Computed values

r2SCAN+rVV10 run on Mg2CdTe3 (P42/mnm, #136) finished: ρ = 4.26 g/cc, formation energy ΔEcp relative to the most competing phases = 47 meV/atom, cohesive energy = 2.89 eV atom⁻¹
r2SCAN run on Zr2Al3C4 (P63/mmc) finished: ρ = 4.79 g/cc, formation energy ΔEcp relative to the most competing phases = -8 meV/atom, cohesive energy = 6.45 eV atom⁻¹, density of states at the Fermi level = 0.10 per eV per atom; vs measured: Zr2Al3C4 (P63mc): density 4.73 g/cm³ (ceramic)
r2SCAN+rVV10 run on dipotassium monosulfide (P-62m, #189) finished: ρ = 2.05 g/cc, formation energy ΔEcp relative to the most competing phases = 12 meV/atom, cohesive energy = 2.90 eV atom⁻¹; vs measured: K2S (Fm-3m): density 1.74 g/cm³, cohesive energy 2.89 eV per atom (heats of formation)
r2SCAN run on CaPd3O4 (Pm-3n, #223) finished: ρ = 7.35 g/cc, formation energy ΔEcp relative to the most competing phases = -103 meV/atom, cohesive energy = 4.56 eV atom⁻¹
r2SCAN run on CaRhH3 (Pm-3m, #221) finished: ρ = 5.04 g/cc, cohesive energy = 3.56 eV atom⁻¹, density of states at the Fermi level = 0.167 per eV per atom
r2SCAN run on Os4ZnAl6Si (C2) finished: ρ = 10.32 g/cc, cohesive energy = 5.54 eV atom⁻¹
r2SCAN run on Heusler Ni2TaAl finished: ρ = 10.34 g/cc, formation energy ΔEcp relative to the most competing phases = 13 meV/atom, cohesive energy = 5.69 eV atom⁻¹, density of states at the Fermi level = 0.51 per eV per atom
r2SCAN+rVV10 run on Ba2Mg4Ir3 (I4/mmm, #139) finished: ρ = 7.69 g/cc, cohesive energy = 4.02 eV atom⁻¹, density of states at the Fermi level = 0.463 per eV per atom
r2SCAN run on Cu8HfTa7O24 (P2, #3) finished: ρ = 7.01 g/cc, formation energy ΔEcp relative to the most competing phases = 56 meV/atom, cohesive energy = 6.33 eV atom⁻¹, density of states at the Fermi level = 0.30 per eV per atom
r2SCAN run on ZnGe2I6 (Pm) finished: ρ = 4.55 g/cc, formation energy ΔEcp relative to the most competing phases = 8 meV/atom, cohesive energy = 2.29 eV atom⁻¹
r2SCAN run on Mn3Fe3OsN7 (R3, #146) finished: ρ = 6.60 g/cc, formation energy ΔEcp relative to the most competing phases = 136 meV/atom, cohesive energy = 4.85 eV atom⁻¹, density of states at the Fermi level = 0.47 per eV per atom
r2SCAN run on LaRuAl (P4/nmm, #129) finished: ρ = 6.92 g/cc, formation energy ΔEcp relative to the most competing phases = 73 meV/atom, cohesive energy = 5.11 eV atom⁻¹, density of states at the Fermi level = 0.65 per eV per atom
r2SCAN+rVV10 run on Cd2Al3S6 (I-43m) finished: ρ = 3.11 g/cc, formation energy ΔEcp relative to the most competing phases = 194 meV/atom, cohesive energy = 3.85 eV atom⁻¹
r2SCAN run on Tb15PdP14 (I4/m, #87) finished: ρ = 6.99 g/cc, formation energy ΔEcp relative to the most competing phases = 21 meV/atom, density of states at the Fermi level = 0.15 per eV per atom
r2SCAN run on CaPbV2O8 (I-4m2, #119) finished: ρ = 5.06 g/cc, formation energy ΔEcp relative to the most competing phases = 110 meV/atom, cohesive energy = 5.36 eV atom⁻¹
r2SCAN run on WGe (P213, #198) finished: ρ = 13.87 g/cc, formation energy ΔEcp relative to the most competing phases = 166 meV/atom, cohesive energy = 5.76 eV atom⁻¹, density of states at the Fermi level = 0.56 per eV per atom